{"formula": "hexagonal boron nitride(0001)", "xc": "r2SCAN+rVV10", "surface energy γ [J m-2]": 0.21}
{"formula": "t-lanthanum niobate(001)", "xc": "r2SCAN", "surface energy γ [J m-2]": 0.80}
{"formula": "trigonal ordered Hf0.5Zr1.5N(10-11)", "sg": "P-3m1", "xc": "r2SCAN", "surface energy γ [J m-2]": 1.90}
{"formula": "Co3NiGe4", "sg": "Pm", "case": "(10-1) surface", "xc": "r2SCAN", "surface energy γ [J m-2]": 1.69}
{"formula": "Be2SiS2Br4", "sg": "Fdd2", "case": "(111) surface", "xc": "r2SCAN", "surface energy γ [J m-2]": 0.17}
{"formula": "monoclinic thallium niobium oxide TlNbO4(11-1)", "sg": "P2/c", "xc": "r2SCAN", "surface energy γ [J m-2]": 0.81}
{"formula": "Hf2Ni2InSb", "sg": "I-42d", "case": "(101) surface, no spin", "xc": "r2SCAN", "surface energy γ [J m-2]": 2.02}
{"formula": "monoclinic lead yttrium tantalum oxide PbY8Ta3O21(11-1)", "sg": "C2", "xc": "r2SCAN", "surface energy γ [J m-2]": 1.14}
{"formula": "PbIn15Se8S16", "sg": "Pm", "case": "(100) surface", "xc": "r2SCAN", "surface energy γ [J m-2]": 0.42}
{"formula": "tetragonal In2GaBAs4(103)", "sg": "I-4", "xc": "r2SCAN", "remark": "may be polar", "surface energy γ [J m-2]": 0.84}
{"formula": "tetragonal silver copper vanadium telluride AgCu2VTe4(001)", "sg": "P-42m", "xc": "r2SCAN", "surface energy γ [J m-2]": 0.34}
{"formula": "LiNiCuSi", "sg": "F-43m", "case": "(331) surface, no spin", "xc": "r2SCAN", "surface energy γ [J m-2]": 1.30}